Calculations on rhombohedral As1 B3 N2 (R32) (-1.5% (0001) biaxial strain) with HLE17 yield a calculated lowest direct bandgap of 1.968 eV.

With DFT-r2SCAN, we obtain for cubic Cd1 Cu4 Zr1 (F-43m) a volume per atom of 14.3 A^3/atom.

Calculations on rhombohedral Al1 Nb3 Ti1 W3 (R3) (under uniaxial strain of -0.75% in the [11-20] direction) with DFT-HSE06 yield a calculated E_gap of 0.00 eV.

With rev-vdW-DF2, we obtain for GeSc2Te4 (I-4m2) a calculated lowest direct bandgap of 0.197 eV.

With DFT-PBEsol, we obtain for tetragonal Ge1 Mo1 O4 (I41md) a magnetic moment of 0.27 μB/atom.

Calculations on rhombohedral Al1 Ga2 In4 P7 (R3m) (under uniaxial strain of +0.5% in the [1-100] direction) with DFT-r2SCAN yield a mean transverse strain ε_trans of -0.125 %.

With DFT-PBEsol, we obtain for tetragonal CaSiN2 (calcium silicon nitride) (I-42d) a hole effective mass (harmonic mean over directions) of 1.272 mₑ, a Hill-averaged shear modulus GH of 78.12 GPa, an E_Hill of 198.2 GPa, a C11 of 346.9 GPa and a C12 of 72.41 GPa.

Calculations on monoclinic I6 Na2 Rb1 Tl3 (C2/m) with PET-OMAD-S (machine-learned potential) yield a volume per atom of 39.4 A^3/atom.